compound & symmetry & theory & remark & mixing energy relative to Sr₃CdFe₂O₆ and Ba₃CdFe₂O₆ in the C2/m structure [meV per atom] \\
\hline
BaSr₂CdFe₂O₆ & Cm & PBE & doubtful: a reported test of magnetic order or of stability may not show what is said of it & 3.795 \\